Simulation summary

CrNi5 in Cmmm | HISS | calculated band-gap energy: 0.00 eV
germanium disulfide in I-42d, +3% biaxial strain in the (001) plane, other dimensions held | TASK | calculated band-gap energy: 3.63 eV; vs lab value: unstrained GeS2 (phase not stated): band gap = 3.4 eV